formula	symmetry	functional	remark	result
Y3Ga4Ge2	P-62m	r2SCAN	-	ħω_p 2.90 eV; Fermi-surface rms average of v_F 4.25 ×10⁵ m/s; ρ_0λ product 25.7 ×10⁻¹⁶ Ω m²; ħω_p,min 2.33 eV; maximum Drude plasma frequency 3.15 eV; product of resistivity and electron mean free path along the most favourable axis 22.0 ×10⁻¹⁶ Ω m²
C9H8N2O	P-1	HSE06	-	calculated E_g^dir 3.33 eV; bandgap calculated with spin–orbit coupling (SOC) 3.33 eV
Sc6InAl	P4/mmm	r2SCAN	-	incompressibility 66 GPa
PbK₂RbF₈	#10	HSE06	-	calculated E_g 4.30 eV
In₂Ag₅Sr	#71	r2SCAN	-	real permittivity ε′ at 633 nm -18; imaginary relative permittivity (2nk) at 633 nm 12
ZnV₄C₂S	#187	HSE06	-	calculated E_g 0.00 eV
InSc₄SiN₂	#187	r2SCAN	-	electric field gradient (EFG) V_zz at indium nuclei -28.3 ×10²¹ V/m²; electric field gradient asymmetry η at the indium nucleus 0.00; In quadrupolar coupling constant C_Q (absolute value) 529 MHz; highest ν_NQR(In) 88.1 MHz; electric field gradient (EFG) V_zz at silicon nuclei -9.30 ×10²¹ V/m²; electric field gradient asymmetry η at the silicon nucleus 0.00
Mo₂NbTa	#225	r2SCAN	metallic, and in good metals electrons carry most of the heat	electronic thermal conductivity from the Wiedemann–Franz law at 300 K 160 W/m·K; Pugh ratio (K/G) 2.98; longitudinal sound velocity v_L 5.41 km/s; speed of sound (transverse waves) 2.60 km/s; mean sound velocity v_m 2.93 km/s; Debye temperature (Θ_D) 341 K; minimum lattice thermal conductivity 0.91 W/m·K
C15H14BrMnN2O3S	P-1	r2SCAN+rVV10	-	energy offset between the first and second valence bands 0.03 eV
GeO₂N	#10	r2SCAN+rVV10 shifted to the HSE06 gap	-	index of refraction for b-polarized light (589 nm) 1.67; index of refraction at 20° to the a-axis for a wavelength of 589 nm 1.68; 589 nm refractive index for polarization 29° off the c-axis 1.77
PtZrSi	#62	r2SCAN	-	real permittivity ε′ at 633 nm 7.4; imaginary relative permittivity (2nk) at 633 nm 25
USr₂BaO₆	#7	r2SCAN + spin-orbit coupling	-	hole-band spin splitting 0.00 meV; linear spin-splitting coefficient for holes 0.07 eV Å; conduction band spin-splitting energy 0.00 meV
Sr2Pd3Zn6	P-62m	r2SCAN	-	ħω_p 5.20 eV; Fermi-surface rms average of v_F 7.30 ×10⁵ m/s; ρ_0λ product 14.1 ×10⁻¹⁶ Ω m²; ħω_p,min 5.12 eV; maximum Drude plasma frequency 5.35 eV; product of resistivity and electron mean free path along the most favourable axis 12.5 ×10⁻¹⁶ Ω m²
BeYbH₄	#15	r2SCAN	-	occupation n_5d per Yb atom 1.5; occupied Yb 5d band centre relative to E_F -5.67 eV; occupation n_4f per Yb atom 13.8; occupied Yb 4f band centre relative to E_F -0.27 eV; occupation n_1s per H atom 1.0; occupied H 1s band centre relative to E_F -5.74 eV
Rh₂InLi₃O₆	#12	r2SCAN	-	⟨q_Bader⟩(Li) 0.91 e; ⟨q_Bader⟩(In) 1.90 e; ⟨q_Bader⟩(Rh) 1.26 e; ⟨q_Bader⟩(O) -1.19 e
ZrSrO₃	#99	r2SCAN + spin-orbit coupling	-	r2SCAN band gap with spin-orbit coupling 3.92 eV
Pt₄NiFe₄	#139	r2SCAN	-	closest Ni–Pt contact distance 2.63 angstrom; closest Fe–Pt contact distance 2.65 angstrom
HfAc₃K₃S₈	#166	r2SCAN+rVV10	-	Bader volume averaged over K sites 21.7 Å³; Bader volume averaged over Ac sites 25.4 Å³; Bader volume averaged over Hf sites 12.8 Å³; Bader volume averaged over S sites 35.8 Å³
TiRhPtCu	Pmmm	r2SCAN	-	ε″ (interband, 0.5 eV) 15; ε″ (interband, 0.75 eV) 18; ε″ (interband, 1 eV) 21; ε″ (interband, 1.25 eV) 31; ε″ (interband, 1.5 eV) 41; ε″ (interband, 2 eV) 52
CuSeO3	P-1	r2SCAN+U	-	closest Se–O contact distance 1.67 angstrom; closest Cu–O contact distance 1.92 angstrom
C₁₀H₄S₄	#20	HSE06	-	calculated E_g 3.99 eV
SnGa₄Ag₃Ca₂	#115	r2SCAN	-	⟨q_Bader⟩(Ca) 1.43 e; ⟨q_Bader⟩(Ag) -0.70 e; ⟨q_Bader⟩(Ga) -0.15 e; ⟨q_Bader⟩(Sn) -0.17 e
K2AgZnBr5	Cmc21	r2SCAN+rVV10 shifted to the HSE06 gap	-	refractive index along the a axis at 589 nm 1.87; index of refraction for b-polarized light (589 nm) 1.85; real part of the refractive index for E ∥ c at 589 nm 1.86
Re₃Te₈Cl₃	#18	r2SCAN+rVV10	-	volume per atom 29.8 Å^3/atom
Au₄Cu₈Ge	#25	r2SCAN	-	occupation n_3d per Cu atom 9.8; occupied Cu 3d band centre relative to E_F -2.84 eV; occupation n_5d per Au atom 9.7; occupied Au 5d band centre relative to E_F -4.88 eV; occupation n_4s per Ge atom 1.7; occupied Ge 4s band centre relative to E_F -8.42 eV
Zn₅Ag₄Pd	#123	r2SCAN	-	E_f -0.14 eV/atom
HfCuLi₂O₄	#119	HSE06	-	calculated E_g 2.91 eV
Au₂AgSr₂	#127	r2SCAN	-	E_f -0.63 eV/atom
CdTl₂KCl₅	#71	r2SCAN+rVV10	-	occupation n_3p per K atom 6.0; VBM-referenced center of mass of the occupied K 3p partial DOS -12.69 eV; occupation n_6s per Tl atom 2.0; VBM-referenced center of mass of the occupied Tl 6s partial DOS -3.17 eV; occupation n_6p per Tl atom 0.7; occupation n_4d per Cd atom 10
Sc2TiNiIr2Al3	Amm2	r2SCAN	-	Sc 3d PDOS at E_F (states/eV/Sc atom) 0.50; Ti 3d PDOS at E_F (states/eV/Ti atom) 0.89; Ni 3d PDOS at E_F (states/eV/Ni atom) 0.39; Ir 5d PDOS at E_F (states/eV/Ir atom) 0.26; Al 3p PDOS at E_F (states/eV/Al atom) 0.41
Ti5CuZn2	I4/mmm	r2SCAN	-	magnetic moment 0.00 Bohr magnetons per atom
ScCu4Zn2Al	R-3m	r2SCAN	-	reflectivity (450 nm) 57 %; reflectivity (550 nm) 58 %; reflectivity (633 nm) 60 %; reflectivity (650 nm) 61 %